Within DD-RSH-CAM, a substitutional Cu impurity at the Ti site in anatase titanium(IV) oxide (remark: this charge state isn't settled) is found to have a distance from the Cu atom to its nearest neighbour, O (charge +3) of 1.86 Å, a displacement of the Cu atom from the lattice site (charge +3) of 0.69 Å, a distance from the Cu atom to its nearest neighbour, O (charge +2) of 1.93 Å, a displacement of the Cu atom from the lattice site (charge +2) of 0.60 Å, a distance from the Cu atom to its nearest neighbour, O (charge +1) of 1.91 Å and a displacement of the Cu atom from the lattice site (charge +1) of 0.58 Å.